Computed values

A dilute Rh dopant in cubic Co10GeB3 in Fm-3m, no. 225 was studied in DFT-r2SCAN, where its solution energy of Rh relative to its pure element equals -0.22 eV, its dissolution energy of rhodium at saturation equals 0.69 eV and its Rh solute misfit volume ΔV equals 5.4 Å3.